In5Ga2AsSb6 (#8), V_Ga^× defect (next to 1 As and 3 Sb), 42-site supercell by DFT (r2SCAN) -> computed ε(lowest unoccupied) − ε(highest occupied) 0.000 eV
Ruddlesden-Popper Sr3Mn2O7, V_Mn^× defect, 48-site supercell by CAM-B3LYP (remark: not the ground state) -> computed ε(lowest unoccupied) − ε(highest occupied) 3.268 eV, net magnetic moment of the simulation cell (spin only) 17 μB, maximum site-projected spin moment 2.805 μB
WMo3Se4Te4 (#25), In_Mo defect (site 3 of 3), sublattice concentration 1/6 by hybrid DFT (HSE06) (remark: doubtful: the moment doesn't fit the electron count, so bands are partly filled on this k-mesh) -> computed ε(lowest unoccupied) − ε(highest occupied) 0.000 eV, net magnetic moment of the simulation cell (spin only) 1.5 μB, maximum site-projected spin moment 0.597 μB
AgGe2As3 (#9) by HISS -> computed ε(lowest unoccupied) − ε(highest occupied) 0.093 eV
Pb2Ti3O8 (P-1), Sb substituting for Pb, 1 in 4 by M06-SX -> computed ε(lowest unoccupied) − ε(highest occupied) 1.936 eV, net magnetic moment of the simulation cell (spin only) 1 μB, maximum site-projected spin moment 0.812 μB
In3GaTe2Se2 (Pm), neutral Cu interstitial, 32-atom cell by GAM -> computed ε(lowest unoccupied) − ε(highest occupied) 0.000 eV
Ta3Al2C (#213), Rh_Al defect, sublattice concentration 1/8 by hybrid DFT (HSE06) -> computed ε(lowest unoccupied) − ε(highest occupied) 0.000 eV
Nb2AsP (#7), F_i^× defect, 32-site supercell by hybrid DFT (HSE06) -> computed ε(lowest unoccupied) − ε(highest occupied) 0.000 eV